{"formula": "amorphous In-Ga-Zn oxide (In:Ga:Zn = 1:3:6)", "case": "Ga atom (bonded to 4 O; 3.56 Å from the defect) at an O vacancy (charge +2; the missing O was bonded to 1 Ga and 3 Zn; nearest metals Ga at 2.0 Å, Zn at 2.1 Å, Zn at 2.7 Å, Zn at 2.8 Å and Ga at 3.4 Å)", "xc": "r²SCAN", "remark": "such values missed their lab check; a learned potential made the glass", "⁷¹Ga quadrupolar coupling constant C_Q [MHz]": 10.8, "asymmetry η_Q of the quadrupole coupling tensor": 0.30}
{"formula": "amorphous InGaO_x (In/Ga = 1/2)", "case": "Ga atom (bonded to 5 O at 1.82 to 2.12 Å), sample 4, generated by quenching, no defect introduced", "xc": "HSE06 on r2SCAN geometries", "remark": "such values missed their lab check; a learned potential made the glass", "⁷¹Ga quadrupolar coupling constant C_Q [MHz]": 15.6}
{"formula": "amorphous GaZnO_x (Ga/Zn = 5/1)", "case": "Ga atom (bonded to 4 O; 3.94 Å from the defect) at an O vacancy holding one H (charge +1; as H on metal; the missing O was bonded to 3 Ga; nearest metals Ga at 1.6 Å, Ga at 2.0 Å, Ga at 3.0 Å, Ga at 3.1 Å and Zn at 3.3 Å)", "xc": "r²SCAN", "remark": "such values missed their lab check; a learned potential made the glass; includes a lasting rearrangement of the glass", "⁷¹Ga quadrupolar coupling constant C_Q [MHz]": -10.7, "asymmetry η_Q of the quadrupole coupling tensor": 0.84}
{"formula": "amorphous GaZnO_x (Ga/Zn = 2/1)", "case": "Ga atom (bonded to 4 O; 3.37 Å from the defect) at an O vacancy holding one H (charge +1; as H on metal; the missing O was bonded to 2 Ga and 1 Zn; nearest metals Zn at 1.9 Å, Ga at 2.0 Å, Ga at 2.5 Å, Ga at 3.1 Å and Ga at 3.2 Å)", "xc": "r²SCAN", "remark": "such values missed their lab check; a learned potential made the glass", "⁷¹Ga quadrupolar coupling constant C_Q [MHz]": -9.3, "asymmetry η_Q of the quadrupole coupling tensor": 0.21}
{"formula": "amorphous GaZnO_x (Ga/Zn = 1/1)", "case": "Ga atom (bonded to 4 O and 1 H; to 4 O without the defect; 1.77 Å from the defect) at interstitial H (charge -1; as H on metal; nearest metals Zn at 1.6 Å, Ga at 1.8 Å, Zn at 2.4 Å, Ga at 3.0 Å and Zn at 3.1 Å)", "xc": "HSE06 on r2SCAN geometries", "remark": "such values missed their lab check; a learned potential made the glass; usually not the lowest form at this charge", "⁷¹Ga quadrupolar coupling constant C_Q [MHz]": 9.0}
{"formula": "amorphous mixed oxide of indium, gallium and zinc in the atomic proportions 1:4:1", "case": "Ga atom (bonded to 4 O; 3.54 Å from the defect) at an O vacancy holding one H (charge +1; as H on metal; the missing O was bonded to 2 Ga and 1 Zn; nearest metals Ga at 1.7 Å, Ga at 2.2 Å, Zn at 2.7 Å, Ga at 2.9 Å and Ga at 3.5 Å)", "xc": "HSE06 on r2SCAN geometries", "remark": "such values missed their lab check; a learned potential made the glass; the sign means little, as η is near 1", "⁷¹Ga quadrupolar coupling constant C_Q [MHz]": 17.7}
{"formula": "amorphous In-Ga oxide (In:Ga = 1:5)", "case": "Ga atom (bonded to 5 O; 2.62 Å from the defect) at interstitial H (charge +1; as a hydroxyl; nearest metals Ga at 2.4 Å, Ga at 2.5 Å, Ga at 2.6 Å, Ga at 3.0 Å and Ga at 3.4 Å)", "xc": "HSE06 on r2SCAN geometries", "remark": "such values missed their lab check; a learned potential made the glass", "⁷¹Ga quadrupolar coupling constant C_Q [MHz]": 12.3}
{"formula": "amorphous GaZnO_x (Ga/Zn = 1/5)", "case": "Ga atom (bonded to 4 O; 2.63 Å from the defect) at an O vacancy (charge 0; the missing O was bonded to 1 Ga and 3 Zn; nearest metals Zn at 1.5 Å, Zn at 1.6 Å, Zn at 1.6 Å, Ga at 2.6 Å and Zn at 3.2 Å)", "xc": "HSE06 on r2SCAN geometries", "remark": "such values missed their lab check; a learned potential made the glass", "⁷¹Ga quadrupolar coupling constant C_Q [MHz]": -19.3}
{"formula": "Ga2O3 in the amorphous state", "case": "Ga atom (bonded to 5 O at 1.90 to 2.02 Å), sample 7, generated by quenching, no defect introduced", "xc": "HSE06 on r2SCAN geometries", "remark": "such values missed their lab check; a learned potential made the glass", "⁷¹Ga quadrupolar coupling constant C_Q [MHz]": 13.5}
{"formula": "amorphous InGaO_x (In/Ga = 1/1)", "case": "Ga atom (bonded to 5 O; 3.44 Å from the defect) at an O vacancy holding one H (charge -1; as H on metal; the missing O was bonded to 3 In and 1 Ga; nearest metals Ga at 1.9 Å, In at 2.4 Å, In at 2.6 Å, In at 2.7 Å and In at 3.1 Å)", "xc": "HSE06 on r2SCAN geometries", "remark": "such values missed their lab check; a learned potential made the glass; it may ionize in a larger cell; metals trap two of the electrons, and in HSE06 such forms are almost never as stable as charge +1; includes a lasting rearrangement of the glass", "⁷¹Ga quadrupolar coupling constant C_Q [MHz]": 19.5}
{"formula": "amorphous mixed oxide of indium, gallium and zinc in the atomic proportions 3:1:1", "case": "Ga atom (neighbours O at 1.88, 1.93, 1.95, 1.95 and 1.98 Å; nearest metal Zn at 2.90 Å; 2.38 Å from the defect) at interstitial H (charge +1; as a hydroxyl; nearest metals Ga at 2.4 Å, In at 2.6 Å, Ga at 2.6 Å, In at 2.9 Å and In at 2.9 Å)", "xc": "r²SCAN", "remark": "such values missed their lab check; a learned potential made the glass", "⁷¹Ga quadrupolar coupling constant C_Q [MHz]": 16.1, "asymmetry η_Q of the quadrupole coupling tensor": 0.26}
{"formula": "InGaZnO4 in the amorphous state", "case": "Ga atom (bonded to 6 O; to 5 O without the defect; 3.49 Å from the defect) at an O vacancy with one H 3.5 Å away (charge -1; as H on metal; the missing O was bonded to 3 In and 1 Zn; the metals nearest to the vacant site are Zn at 1.5 Å, Zn at 1.7 Å, Zn at 1.8 Å, Zn at 2.4 Å and Zn at 3.2 Å)", "xc": "HSE06 on r2SCAN geometries", "remark": "such values missed their lab check; a learned potential made the glass; metals trap two of the electrons, and in HSE06 such forms are almost never as stable as charge +1; includes a lasting rearrangement of the glass", "⁷¹Ga quadrupolar coupling constant C_Q [MHz]": 15.0}
{"formula": "amorphous mixed oxide of indium, gallium and zinc in the atomic proportions 2:3:1", "case": "Ga atom (bonded to 4 O; 3.32 Å from the defect) at an O vacancy (charge +2; the missing O was bonded to 1 In, 2 Ga and 1 Zn; nearest metals Zn at 2.2 Å, Ga at 2.3 Å, Ga at 2.3 Å, In at 2.5 Å and Ga at 3.3 Å)", "xc": "r²SCAN", "remark": "such values missed their lab check; a learned potential made the glass; includes a lasting rearrangement of the glass; the sign means little, as η is near 1", "⁷¹Ga quadrupolar coupling constant C_Q [MHz]": -15.3, "asymmetry η_Q of the quadrupole coupling tensor": 0.95}
{"formula": "amorphous mixed oxide of indium, gallium and zinc in the atomic proportions 3:2:1", "case": "Ga atom (bonded to 4 O; 3.76 Å from the defect) at an O vacancy with one H 2.0 Å away (charge -1; as H on metal; the missing O was bonded to 3 In and 1 Ga; the metals nearest to the vacant site are Ga at 1.8 Å, In at 1.8 Å, In at 2.2 Å, In at 2.4 Å and Ga at 3.8 Å)", "xc": "LAK on r2SCAN geometries", "remark": "such values missed their lab check; a learned potential made the glass; it may ionize in a larger cell; metals trap two of the electrons, and in HSE06 such forms are almost never as stable as charge +1", "⁷¹Ga quadrupolar coupling constant C_Q [MHz]": -22.4}
{"formula": "amorphous GaZnO_x (Ga/Zn = 1/2)", "case": "Ga atom (bonded to 4 O at 1.83 to 1.87 Å) (the 3rd highest in coupling of 3 such), sample 5, generated by quenching, no defect introduced", "xc": "r²SCAN", "remark": "such values missed their lab check; a learned potential made the glass; the sign means little, as η is near 1", "⁷¹Ga quadrupolar coupling constant C_Q [MHz]": -8.6, "asymmetry η_Q of the quadrupole coupling tensor": 0.97}
{"formula": "amorphous InGaO_x (In/Ga = 2/1)", "case": "Ga atom (bonded to 4 O; to 5 O without the defect; 2.26 Å from the defect) at interstitial H (charge -1; as a hydroxyl; nearest metals Ga at 2.3 Å, In at 2.4 Å, In at 2.5 Å, In at 2.7 Å and In at 2.8 Å)", "xc": "LAK on r2SCAN geometries", "remark": "such values missed their lab check; a learned potential made the glass; it may ionize in a larger cell; metals trap two of the electrons, and in HSE06 such forms are almost never as stable as charge +1", "⁷¹Ga quadrupolar coupling constant C_Q [MHz]": 9.6}